DFT results

HSE06-D3(BJ)//r2SCAN+rVV10 with a CCSD(T) cluster correction gives the reaction Si2H6(g) + H* → Si2H5* + H2(g) (exchange with a surface group; the molecule's Si atom gives one of its own H atoms to the leaving group, and takes the surface's) at a surface Si atom on H-Si(111) surface (periodic cell with a 1.15 nm² cross section) (remark: not checked against measurements) an adsorption energy E_ads of the reactant (negative = exothermic) of -0.29 eV, a reaction energy after byproduct desorption, relative to the separated reactants of -0.35 eV, a pre-desorption reaction energy E_rxn (vs. separated reactants) of -0.40 eV and a ΔE for desorption of the volatile product of 0.05 eV.